Calculated properties

At the r²SCAN level, the (110) surface of CuAlTeS in I212121 shows an E_surf of 0.4 J/m^2.

At the r²SCAN level, the (212) surface of BaCaTe4 in P4/nbm shows an E_surf of 0.4 J/m^2.

At the r²SCAN level, a (0001) slab of tin ditelluride (SnTe2) in P-3m1 shows an E_surf of 0.0 J/m^2.

At the r²SCAN level, the Ni3Cu13(101) surface in Amm2 (spin-paired calculation) shows an E_surf of 1.8 J/m^2.

At the r2SCAN+rVV10 level, the CuHg2BSe4(100) surface in I-4 shows an E_surf of 0.5 J/m^2.

At the r²SCAN level, the CuMg2AlSe4(100) surface in Pmn21 shows an E_surf of 0.5 J/m^2.

At the r²SCAN level, the pseudobrookite Ga2TiO5(011) surface shows an E_surf of 0.8 J/m^2.

At the r2SCAN+rVV10 level, the CdInPS(11-20) surface in R3m shows an E_surf of 0.7 J/m^2.

At the r2SCAN+D4 level, the ScSbTe3(103) surface in Pnma shows an E_surf of 0.2 J/m^2.

According to r²SCAN, the (110) surface of Ta4MoMn in P4/mmm (no spin) has an E_surf of 2.8 J/m^2.

At the r²SCAN level, the Ag2CdGeTe4(110) surface in I-4 shows an E_surf of 0.4 J/m^2.

At the r²SCAN level, the LuMn6Ge6(10-11) surface in P6/mmm shows an E_surf of 1.4 J/m^2.